Computed values

We ran r2SCAN+rVV10 on a (111) superlattice of perovskite SrTiO3 and BaTiO3 (1 and 3 cation planes in turn, stress-free) (remark: not checked against measurements) and found that its energy relative to 0.25 perovskite SrTiO3 + 0.75 perovskite BaTiO3 is 25.9 meV per formula unit.
When Ag in place of one Al atom 2.2 Å below the Al/Rh-terminated RhAl(110) surface is calculated with r2SCAN+rVV10 on rescaled rev-vdW-DF2 geometries (remark: the same calculation in rev-vdW-DF2 missed its lab check on pure metals), the substitution energy (Ag taken from solid Ag, Al returned to solid Al) is 3.28 eV and the segregation energy (from the like site 4.3 Å deep, negative if this site is favored) is 0.25 eV.
We ran r2SCAN+rVV10 on a free-standing (101) film of 5 cation layers cut from polar orthorhombic (Pca21) Hf0.5Zr0.5O2 (polar axis c, Hf and Zr in alternate planes, bare) (remark: not checked against measurements; it may have no barrier to the lower form; only metastable) and found that its effective coordination number in cation layer 1 (counted from the polarization's positive face) is 5.2, its effective coordination number in cation layer 2 (counted from the polarization's positive face) is 6.5, its effective coordination number in cation layer 3 (counted from the polarization's positive face) is 6.8, its effective coordination number in cation layer 4 (counted from the polarization's positive face) is 6.1 and its effective coordination number in cation layer 5 (counted from the polarization's positive face) is 4.7.
We ran ωB97X-D3(BJ) on the gas-phase abstraction Ru(EtCp)(dmpd) + CH3 → Ru(CH3C(CH2)CHC(CH2)CH2)(EtCp) + CH4 (dmpd: 2,4-dimethylpentadienyl) and found that its C-H distance (reacting bond in the first reactant) is 1.10 Å, its C-H Mayer bond order (reacting bond in the first reactant) is 0.96, its Hirshfeld charge on the Ru in the first reactant is 0.34 e and its Hirshfeld charge on the C at the reaction site in the first reactant is -0.11 e.
We ran r2SCAN+rVV10 on orthorhombic (oIII, Pca2_1) Hf0.25Zr0.75O2 with 4.69% of its oxygen sites left vacant without charge compensation (stress-free, Zr24Hf8O61 SQS supercell, one configuration) and found that its mean Bader charge of Hf is 2.71 e, its mean Bader charge of Zr is 2.54 e and its mean Bader charge of O is -1.35 e.
When B at a vacancy trap on the Al sublattice of AlTi (No. 123) (B coordinated by 8 Ti and 4 Al) is calculated with r2SCAN (remark: not checked against measurements; run without spin, though r2SCAN would give the crystal moments), the binding energy of interstitial B to the vacancy (positive if they attract, without zero-point energy) is 1.36 eV and the binding energy of interstitial B to the vacancy (positive if they attract, with zero-point energy) is 1.45 eV.
We ran B2GP-PLYP-D3(BJ)//ωB97X-D3(BJ) on the gas-phase dissociative ionization e⁻ + SiH2(PMe3) → SiH2 + PMe3⁺ + 2 e⁻ (remark: not checked against measurements) and found that its thermochemical threshold energy at 0 K is 9.38 eV.
When Mg adatom on free-standing graphene with a divacancy having 4 edge C atoms substituted by O is calculated with HSE06+rVV10 on r2SCAN+rVV10 geometries (remark: not checked against measurements; the top is a crossing of two electronic states; may not be converged; leaving the opening costs more), the barrier to pass through the sheet from where it lands is 0.08 eV.
We ran r2SCAN-D4//ωB97X-D3(BJ) on gaseous Ta(NMe2)4 (name: tetrakis(dimethylamido)tantalum) (remark: not checked against measurements; the ion is at best metastable) and found that its adiabatic electron affinity is -0.31 eV and its anion vertical detachment energy is 0.68 eV.
When the aqueous oxidation of the Ga-Sb bond of Ga(OH)2(H2O)-SbH2 (a cluster model of GaSb) by H2O2 (3 further explicit waters, etchant at 1 mol/L, multistep oxidation) is calculated with ωB97M-V/SMD//B3LYP-D4 (remark: this method missed its lab check; probably too high, as this functional overestimates saddles with a long O-O bond; includes the metal's uptake of water; the metal may hold too few waters), the electronic energy of the second transition state relative to the separated reactants (Ga-O forms, Sb-O forms, Ga-Sb breaks and O-O breaks) is 46.6 kJ/mol.
We ran optB88-vdW//rev-vdW-DF2 on BF3 adsorbed on W(110) (remark: the same calculation in rev-vdW-DF2 missed its lab check on binding energies) and found that its harmonic free energy of adsorption at 10 Pa (200 °C) is 0.56 eV, its harmonic free energy of adsorption at 10 Pa (300 °C) is 0.80 eV and its harmonic free energy of adsorption at 10 Pa (400 °C) is 1.04 eV.
We ran r2SCAN on r2SCAN+rVV10 geometries on an F atom (in HF, which has no bond to the surface; bonded to H; donating an H bond to O) of reacted ClF3 (split into Cl (on Ti), 2 × F (on Ti) and HF (with H from the slab, with no bond to the surface)) on fully oxygen-covered TiN(111), with the O adatoms extending the N sublattice and a third of them carrying H (θ = 1.08 nm⁻²) (remark: an idealized termination; other products may be lower) and found that its Bader charge of F (ground state) is -0.83 e, its Bader charge of F (with the core hole, counting its charge) is -0.06 e and its adsorbate's gain of Bader electrons with the core hole (which overstates the charge transfer) is 0.30.